Task: estimate the MACE-MPA-0 (machine-learned potential) result for monoclinic SnGe3Se8 [C2].
Answer: Hill shear modulus 9.77 GPa, aggregate Young's modulus Y (VRH) 24.44 GPa, VRH Poisson's ratio 0.251, v_L (polycrystal) 2.561 km/s, transverse elastic wave velocity in the polycrystal 1.476 km/s and Debye characteristic temperature from elastic data 157.2 K

Q: What does DFT-r2SCAN give for hexagonal Co6Ge2Si [P-62m]?
A: The V/N is 11.3 A^3/atom.

Q: What does DFT-PBEsol give for monoclinic BaSrIrAl [Cm]?
A: The Debye characteristic temperature from elastic data is 122.1 K.

Q: What does rev-vdW-DF2 give for rhombohedral CuIrS2 [R-3m] (remark: doubtful: it includes the strain energy of another functional's geometry)?
A: The ΔH_f is -0.36 eV/atom.